Simulation summary

GGA-PBEsol run on ZnSiP2 [R3m] finished: formation energy = -0.20 eV atom⁻¹; vs measured: ZnSiP2 (I-42d): formation enthalpy = -123.9 kJ/mol
MS2 run on Sn3Si5Ge4 [P31m, #157] (remark: doubtful: it includes the strain energy of another functional's geometry) finished: formation energy = 0.15 eV atom⁻¹
GGA-PBE run on Ta3Si3C5 [Cm] (remark: doubtful: it includes the strain energy of another functional's geometry) finished: formation energy = 0.09 eV atom⁻¹
LDA run on NiCu6 [C2/m, #12] (remark: doubtful: it includes the strain energy of another functional's geometry) finished: formation energy = 0.02 eV atom⁻¹